Simulation summary

1. Hf2PtS4Se2 [P3m1], neutral Se-on-S antisite (site 1 of 4), 36-atom cell: MN15 theoretical widest gap in the density of states around E$_{F}$ 2.442 eV, theoretical highest occupied to lowest unoccupied eigenvalue gap 2.442 eV
2. VNi3 [Pmmn]: HSE06 (remark: doubtful: it includes the strain energy of another functional's geometry) ΔE$_{f}$ -0.11 eV per atom